[rev-vdW-DF2] clean (110) surface of molybdenum, band of the umbrella of CH3 bonded to C (mixed with the antisymmetric deformation of CH3 bonded to C; the higher in wavenumber of 2 such; one mode per cell) at the reacting site before the step Et* + H* → C2H6 (earlier: C2H6 dissociates at a bond to H), in-plane cell area of 1.1 nm² (remark: not checked against measurements): infrared band strength per cell for out-of-plane polarisation = 3.1 km/mol
[DFT-PBEsol] α-cristobalite SiO2(101) with 4.9 single silanols per nm², band of the O-H stretch of hydrogen-bonded OH bonded to Si (one mode per cell) at the reacting site before the step Y-O-H* + HfCl4 → Y-O-HfCl3* + HCl (earlier: YCp3 binds at O-H and loses Cp as CpH, then H2O replaces the grafted group's Cp with OH, releasing CpH (twice)), 1.6 nm² cell (remark: not checked against measurements; one OH had gained or lost an atom beforehand, which the equation doesn't show; rough, from few k-points): IR intensity per cell summed over both in-plane directions = 830 km/mol
[DFT-PBEsol] hydroxylated alpha-Al₂O₃ (0001) carrying 15.3 × 10¹⁴ bridging OH/cm², band of the bend of OH bonded to two Al and Ti (mixed with the bend of OH bonded to two Al; the highest in wavenumber of 4 such; one mode per cell) at the reacting site after the step O-SiMe3* + TiCl4 → O-TiCl3* + SiMe3Cl (earlier: SiMe3(NMe2) binds at O-H and loses NMe2 as HNMe2), in-plane cell area of 1.4 nm² (remark: not checked against measurements; the product may have lower forms; rough, from few k-points): IR intensity per cell summed over both in-plane directions = 300 km/mol
[rev-vdW-DF2] AlN(10-10), with one NH2 on each top Al and one H on each top N, band of the Al-N stretch of NH2 bonded to Al (2 modes per cell) at the reacting site before the step N-H* + SiMe3(NMe2) → N-SiMe3* + HNMe2, 0.9 nm² cell (remark: not checked against measurements): infrared band strength per cell for out-of-plane polarisation = 41 km/mol